Computed values

crystal & space group & system & theory & unit-cell parameter a [Å] & cell length c [Å] & mean distance between the dopant and its 6 nearest neighbours [Å] & per-atom volume change ΔV/V$_0$ [%] \\
\hline
InAlO$_3$ & R3c & lead atom occupying an aluminum lattice site (PbAl), 1 in 8 & GGA-PBEsol & 5.236 & 13.69 & 2.242 & 6.036 \\